DFT results

| Crystal | Symmetry | System | Theory | Mean density of states in a window of roughly ±0.2 eV centred on EF [states/eV per atom] | Energy relative to the unstrained structure [meV/atom] | Stress along the uniaxial loading direction (positive for tension) [GPa] |
|---|---|---|---|---|---|---|
| tetragonal Mo₂Ag₂Cu | I4mm, No. 107 | [001] axis strained uniaxially by +1.6% | PBEsol | 0.698 | 1.326 | 1.887 |